r2SCAN+rVV10 with HSE06 band edges gives the Al(100) (Fm-3m)/CsS(011) (Immm) interface (remark: this method failed a lab check: a barrier's change between two metals on one substrate) an electron barrier of 2.24 eV and a hole barrier of 0.463 eV.

r2SCAN+rVV10 with HSE06 band edges predicts that the Cu(100) (Fm-3m)/MgSe(100) (Fm-3m) interface (remark: this method failed a lab check: a barrier's change between two metals on one substrate) has an electron barrier of 0.487 eV and a hole barrier of 2.05 eV.